Calculated properties

- As2 Hf1 S2 Zr1 (Imm2, #44): r²SCAN electrons per atom (filled shells, S 3p) 4.6, band centre from the Fermi level (filled shells, S 3p) -3.59 eV
- Ge3 P1 Se4 Y8 (R-3m, #166): r²SCAN absorption of a small sphere in water (400 to 700 nm) 14 μm²/μm³, absorption of a small sphere in water (700 to 1350 nm) 5.3 μm²/μm³
- B6 Cu9 O22 Ti2 (P-1, #2): r²SCAN nearest neighbours (B–O) 1.34 Å, nearest neighbours (Ti–O) 1.84 Å, nearest neighbours (Cu–O) 1.86 Å
- Cu1 O4 Sr1 (P-1, #2): r²SCAN elastic constant (C45) -11.0 GPa, elastic constant (C46) 0.8 GPa, elastic constant (C56) 0.9 GPa
- La2 Mg1 Ni3 Sn4 (P-4m2, #115): r²SCAN plasma frequency 4.08 eV, rms Fermi velocity 5.46 ×10⁵ m/s, resistivity times mean free path 16.6 ×10⁻¹⁶ Ω m², lowest plasma frequency 3.11 eV, highest plasma frequency 4.49 eV, resistivity times mean free path along best axis 13.7 ×10⁻¹⁶ Ω m²
- Ag1 Ge1 In1 O4 (I-4, #82): r²SCAN mean electron effective mass 0.31 electron masses
- La5 Pt2 (C2/c, #15): r²SCAN states at Fermi level with spin-orbit coupling 1.07 per eV per atom, cohesive energy with spin-orbit coupling 5.00 eV/atom
- Mn2 S6 Sc1 Zr1 (R3, #146): r²SCAN bulk modulus 83 GPa
- Ca1 Ir1 O6 Sr2 (Fm-3m, #225): r²SCAN field gradient Vzz (Sr) 0.164 ×10²¹ V/m², field gradient's asymmetry (Sr) 0.00, quadrupole coupling size (Sr) 1.21 MHz, highest NQR line (Sr) 0.202 MHz, field gradient Vzz (Ca) -0.135 ×10²¹ V/m², field gradient's asymmetry (Ca) 0.00
- Ni1 Sb4 Sn1 Ti10 (I422, #97): r²SCAN electrons per atom (filled shells, Ti 3d) 3.0, band centre from the Fermi level (filled shells, Ti 3d) -1.39 eV, electrons per atom (filled shells, Ni 3d) 8.8, band centre from the Fermi level (filled shells, Ni 3d) -2.04 eV, electrons per atom (filled shells, Sn 5s) 1.4, band centre from the Fermi level (filled shells, Sn 5s) -8.40 eV
- Ca1 N6 Y2 Zr3 (C2/m, #12): r²SCAN volume 13.1 Å³ per atom
- Hf2 Rh1 Ru1 (Pmma, #51): r²SCAN plasma frequency 5.05 eV, rms Fermi velocity 4.87 ×10⁵ m/s, resistivity times mean free path 10.3 ×10⁻¹⁶ Ω m², lowest plasma frequency 4.74 eV, highest plasma frequency 5.37 eV, resistivity times mean free path along best axis 9.14 ×10⁻¹⁶ Ω m²
- Bi2 Cl9 Cs1 Rb2 (P-3m1, #164): r2SCAN+rVV10 mean electron effective mass 0.70 electron masses
- Ba1 F6 Na1 Pd1 (C2, #5): r²SCAN electrons per atom (filled shells, Ba 5p) 5.9, band centre from the valence band top (filled shells, Ba 5p) -10.78 eV, electrons per atom (filled shells, Pd 4d) 7.9, band centre from the valence band top (filled shells, Pd 4d) -3.08 eV, electrons per atom (filled shells, F 2p) 5.7, band centre from the valence band top (filled shells, F 2p) -3.66 eV
- Pd8 Sn1 Te2 (Cm, #8): r²SCAN states at Fermi level with spin-orbit coupling 0.36 per eV per atom
- Hf1 Se4 Sn1 (P2/m, #10): r2SCAN+rVV10 permittivity at 633 nm (ε1) 9.3, permittivity at 633 nm (ε2) 9.6
- SbAsP2 (Cm): HSE06 theoretical least direct gap 0.49 eV, theoretical band gap with spin-orbit coupling 0.41 eV, theoretical least direct gap with spin-orbit coupling 0.48 eV
- ZrCoSn (F-43m): r²SCAN colour CIELAB (L*) 73, colour CIELAB (a*) 0.00, colour CIELAB (b*) 0.00, colour CIELAB (C*) 0.00
- Ge1 I6 Tl1 V1 (P312, #149): r2SCAN+U+rVV10 electron density of states mass 4.9 m_e, effective density of conduction states at 300 K 2.7e+20 per cm³, distance to the next conduction band of its spin 2.19 eV, hole mass 3.7 m_e, hole density of states mass 3.8 m_e, effective density of valence states at 300 K 1.9e+20 per cm³
- Br6 Ca1 Mg1 Rb2 (Fm-3m, #225): r2SCAN+rVV10 distance to the next valence band 0.00 eV
- Mg1 O6 Sb1 Sr2 (R-3, #148): r²SCAN quadrupole coupling size (Mg) 0.431 MHz, highest NQR line (Mg) 0.129 MHz, field gradient Vzz (Sb) 0.39 ×10²¹ V/m², field gradient's asymmetry (Sb) 0.00, quadrupole coupling size (Sb) 5.11 MHz, highest NQR line (Sb) 1.53 MHz
- N3 Sr3 V1 (Cmcm, #63): r²SCAN nearest neighbours (V–N) 1.81 Å, nearest neighbours (Sr–N) 2.60 Å
- Ge2 La3 Pd4 Si2 (Immm, #71): r²SCAN field gradient Vzz (Ge) -0.88 ×10²¹ V/m², field gradient's asymmetry (Ge) 0.36, quadrupole coupling size (Ge) 4.16 MHz, highest NQR line (Ge) 0.686 MHz, field gradient Vzz (Si) 1.43 ×10²¹ V/m², field gradient's asymmetry (Si) 0.94
- Br6 Ni1 Tl2 (Fm-3m, #225): HSE06 sizes of the largest moments within atomic spheres (Ni) 0.79 μB